Simulation summary

With PBE, we obtain for monoclinic GdCuS2 (P2_1/c) a density of 6.17 g/cm³, an energy above competing phases of -16 meV/atom and a cohesive energy of 4.73 eV/atom. Calculations on rhombohedral Ra2AcSbO6 (R-3) with HSE06 yield a formation energy of -2.55 eV/atom. With PBE, we obtain for trigonal Tb2O2Se (P-3m1) a volume of 17.8 Å³/atom. With r²SCAN+U, we obtain for KYTi2O6 (Pmc21) a density of 4.58 g/cm³ and an energy above competing phases of 7 meV/atom. Calculations on orthorhombic Ca6NiCdSn (Immm) with r²SCAN yield a net magnetic moment of 0.00 μB/atom. Calculations on monoclinic PdRhSe4 (P2/m) with r²SCAN yield a volume of 20.2 Å³/atom. With r²SCAN, we obtain for tetragonal EuCuTeF (P4/nmm) a density of 7.44 g/cm³ and a cohesive energy of 4.36 eV/atom. With PBE, we obtain for orthorhombic Nb4NiB5 (Cmcm) a density of 7.48 g/cm³, an energy above competing phases of 4 meV/atom, a cohesive energy of 7.13 eV/atom and a states at Fermi level of 0.35 per eV per atom. With r²SCAN, we obtain for tetragonal TiNb4 (I4/m) a formation energy of 0.03 eV/atom. With r²SCAN+rVV10, we obtain for monoclinic CoMnPN3 (P2_1) (remark: the magnetic order is undecided) a largest atomic moment of 3.75 μB and a magnetisation of 0.37 T. Calculations on orthorhombic AgNO2 (Imm2) with HSE06 yield a calculated band gap of 2.72 eV. With PBE, we obtain for Zr3In (Pm-3m) a calculated band gap of 0.00 eV. Calculations on CsPbI2Br perovskite (P4/mmm) with HSE06 yield a calculated band gap of 1.80 eV. With PBEsol against the same mixture, we obtain for monoclinic AcAuN (C2/m) (compare: mixture) an energy in PBEsol above the mixture of its competing phases of 118 meV per atom. With HSE06, we obtain for LuY2O4I (C2/m) a calculated least direct gap of 5.54 eV and a density of 6.46 g/cm³. With PBE, we obtain for orthorhombic Pt5Al3 (Cmmm) a volume of 14.9 Å³/atom.